Crystal, Symmetry, Case, Method, Remark, Result
tetragonal ZnAg2La5, I4/mcm, -, AM05, -, density of states within about 0.4 eV of the Fermi level 1.224 states/eV per atom
Mg3InAlO6, R3m, "neutral Mg vacancy (site 3 of 3), 33-atom cell, from the pure elements", WC, doubtful: it includes the strain energy of another functional's geometry, formation energy 9.18 eV
(001)-oriented tetragonal Sn6Co4Ca surface, I-42m, 9.3 Å thin film, r2SCAN, -, calculated band gap 0.00 eV
orthorhombic V3TiS8, Immm, -, MACE-MPA-0 (machine-learned potential), -, formation energy -0.83 eV/atom